Calculations on Zr5In (Cmmm) with DFT-r2SCAN (remark: without LO-TO splitting) yield a maximum zone-center phonon frequency (no LO-TO splitting) of 186 1/cm.

With PET-OMAD-S+D3(BJ) (machine-learned potential), we obtain for tetragonal CHN (pressure: 4.5 GPa) a volume of 9.4 A^3/atom.

With r²SCAN+rVV10, we obtain for Zr2TiS3Se3 (P3m1, trigonal) a theoretical band-gap energy of 0.47 eV.

With r²SCAN+rVV10, we obtain for 1T-MnSe2 (P-3m1) (+0.75% biaxial strain in the (0001) plane) (remark: without LO-TO splitting) a maximum zone-center phonon frequency (no LO-TO splitting) of 289 1/cm.

With LAK, we obtain for Ti2CuSn (P4/mmm, tetragonal) a volume of 17.2 A^3/atom.

Calculations on CaHg2Sb2 (P-3m1) with DFT (LDA) yield a volume of 27.2 A^3/atom.

Calculations on In4CN2O (I-42m, tetragonal) with MACE-MPA-0 (machine-learned potential) yield a formation energy of -0.11 eV/atom.

Calculations on SrAl2Te2Se2 (Pnc2, orthorhombic) with DFT-r2SCAN yield an isotropic aggregate V_P of 3.446 km s⁻¹, a transverse wave speed c_T in a polycrystalline solid of 1.991 km s⁻¹ and a Debye temperature Θ_D from the average sound velocity of 210.4 K.

With mBEEF, we obtain for ordered In0.25Ga0.5Al0.25 (R-3m, rhombohedral) a formation energy of 0.09 eV/atom.

With DFT-PBEsol, we obtain for YIrRh2C (P4/mmm) a formation energy of -0.45 eV/atom.

Calculations on Ag3Mg2BiO6 (C2/m, monoclinic) with optB86b-vdW yield a theoretical band-gap energy of 0.21 eV.

With DFT-r2SCAN, we obtain for ZrTaIr6 (P4/mmm, tetragonal) an ab-plane electron-phonon resistivity at 300 K of 9.612 μΩ·cm, a phonon-limited resistivity along the c axis at 300 K of 9.267 μΩ·cm, an electron-phonon coupling constant λ of 0.261 and an electron mean free path at 300 K of 13.78 nm.

Calculations on AgCuHgGeS4 (I-4, tetragonal) with DFT-r2SCAN yield a lowest Γ-point phonon frequency excluding acoustic modes (imaginary reported as negative) of 31.44 1/cm and a basal-plane (⊥ c) lattice thermal conductivity at T = 300 K of 1.117 W/m·K.

With LDA (VWN), we obtain for TiNbTa4 (F-43m, cubic) (same cell size and shape as TiNbCr4) a density of states N(E) averaged over approximately E_F ± 0.2 eV of 0.854 states/eV per atom.

With GFN1-xTB (tight binding), we obtain for InB3N4 (P-43m, cubic) (pressure: 6 GPa) a theoretical band-gap energy of 4.08 eV.

Calculations on MgAuCuGa (F-43m, cubic) with DFT-PBEsol yield a volume of 15.2 A^3/atom.

With r²SCAN+D3(BJ)-ATM, we obtain for BeCd3Te3S (Cm, monoclinic) a theoretical band-gap energy of 1.47 eV.

With DFT-r2SCAN, we obtain for Ba2MgIn3 (Cm, monoclinic) (biaxially strained by -1.5% in the (001) plane) a lowest Γ-point phonon frequency excluding acoustic modes (imaginary reported as negative) of 56.72 1/cm.

With vdW-DF-cx, we obtain for MgCu2SnTe3Se (Cm, monoclinic) a formation energy of -0.23 eV/atom.

Calculations on MgCd3SSe3 (R3m) (+2% biaxial strain in the (0001) plane) with DFT-r2SCAN (remark: without LO-TO splitting) yield a maximum zone-center phonon frequency (no LO-TO splitting) of 300 1/cm.

With EAM (force field), we obtain for MgNi3Ag2 (P-3m1, trigonal) a volume of 15.3 A^3/atom.

Calculations on RbY2InS4 (P-6m2, hexagonal) with DFT (LDA) (remark: without LO-TO splitting) yield a maximum zone-center phonon frequency (no LO-TO splitting) of 315 1/cm.

With MACE-MPA-0 (machine-learned potential), we obtain for Pd2Pt2Al (C2/m, monoclinic) a lowest Γ-point phonon frequency excluding acoustic modes (imaginary reported as negative) of 78.96 1/cm.

With rVV10, we obtain for HfSn2S4Se2 (Cm, monoclinic) (biaxially strained by -2.4% in the (001) plane) a volume of 24.1 A^3/atom.